First-principles data

Crystal  Symmetry  Case  Method  Remark  Result
Ga6TeSe2S3  P3m1  +1.5% uniaxial strain along [1-100], other dimensions held  rev-vdW-DF2  -  strain energy per atom 1.352 meV/atom; uniaxial stress (tension positive) 1.347 GPa
orthorhombic perovskite ZrCaO3  -  (010) plane strained biaxially by +2.4%  rigid-ion Morse (force field)  -  strain energy per atom 17.93 meV/atom; average in-plane stress (tensile positive) 8.846 GPa
Pb3CaGe2O8  C2  [010] axis strained uniaxially by -0.5%  GGA-PBEsol  -  strain energy per atom 0.128 meV/atom; uniaxial stress (tension positive) -0.541 GPa
Sc2Sr3O7  I4/mmm  (001) plane strained biaxially by +1.5%  MACE-MPA-0 (machine-learned potential)  -  strain energy per atom 4.508 meV/atom; average in-plane stress (tensile positive) 3.156 GPa
AlInS3  P63/mmc  (10-10) plane strained biaxially by +1%  PET-MAD-S 1.6 (machine-learned potential)  -  strain energy per atom 1.519 meV/atom; average in-plane stress (tensile positive) 1.146 GPa
Ag4Cd2SiGeS8  Pm  -1% biaxial strain in the (001) plane  SevenNet-0 (machine-learned potential)  -  strain energy per atom 0.771 meV/atom; average in-plane stress (tensile positive) -0.518 GPa
Nb5Te2  I4/mmm  (001) plane strained biaxially by +1%  rev-vdW-DF2  doubtful  strain energy per atom 2.634 meV/atom
Pd8Rh  I4/mmm  (001) plane strained biaxially by +0.75%  GFN1-xTB (tight binding)  -  strain energy per atom 0.182 meV/atom; average in-plane stress (tensile positive) 0.232 GPa
In4AlP4Sb  R3m  +1% uniaxial strain along [0001]  MACE-MPA-0 (machine-learned potential)  -  strain energy per atom 0.732 meV/atom; uniaxial stress (tension positive) 0.863 GPa
NiFe2Mn  P4/mmm  (001) plane strained biaxially by -0.8%  r²SCAN  doubtful  strain energy per atom 0.807 meV/atom; average in-plane stress (tensile positive) -1.245 GPa
CsKRhF6  P3m1  +1.5% shear strain between [0001] and [1-100]  PET-OMat-S (machine-learned potential)  doubtful: it relaxed to a cell whose proportions differ from the given one's by over 8%  strain energy per atom 0.083 meV/atom; shearing stress 0.100 GPa
HfOS  P213  [001] axis strained uniaxially by -1.5%  r²SCAN  -  strain energy per atom 1.838 meV/atom; uniaxial stress (tension positive) -2.551 GPa